DFT results

| Crystal | Case | Functional | Remark | d_TS(Mo-Cl), breaking bond [Å] | ν_imag of the transition state (magnitude, slab frozen) [1/cm] | q_ads(TS), net Bader charge [e] | Zero-point energy correction to the forward activation energy [eV] |
|---|---|---|---|---|---|---|---|
| reaction Mo((CH3)3CN)2Cl2* → Mo((CH3)3CN)2Cl* + Cl* on Mo(110) precovered with 6.8 Cl per nm² | periodic surface cell of 1.75 square nanometres | rev-vdW-DF2 | an earlier saddle may be higher | 3.65 | 10 | -0.96 | 0.00 |
| elementary step MoOCl* → MoO* + Cl* on the Si-terminated (110) surface of Mo3Si at a preadsorbed Si coverage of 14.8 nm⁻² | periodic surface cell of 1.35 square nanometres | rev-vdW-DF2 | the layer has a lower arrangement that the search missed; the surface itself rearranges | 3.21 | 35 | -1.57 | 0.00 |